rigid-ion Morse (force field) run on Al4GeO10Si (No. 38) (remark: doubtful: it relaxed to a cell whose proportions differ from the given one's by over 8%) finished: volume = 10 Å³/atom
r²SCAN+D3(BJ) run on Hf4TiS6Se4 (P3m1), +1% uniaxial strain along [1-100] finished: volume = 23 Å³/atom
revTPSS run on Ca2N2PdPt (No. 47) finished: volume = 17 Å³/atom
r2SCAN meta-GGA run on Ag3Au5 (No. 38) finished: volume = 17 Å³/atom
r²SCAN-L run on LuO4W (No. 65) finished: volume = 13 Å³/atom
r²SCAN+D3(BJ)-ATM run on Cs3CuF6 (P-1), at 4 GPa finished: volume = 19 Å³/atom
r²SCAN+D3(BJ) run on F3P (No. 40) (remark: doubtful) finished: volume = 17 Å³/atom
DFT (PBEsol) run on AgAsCdO4 (No. 82) finished: volume = 16 Å³/atom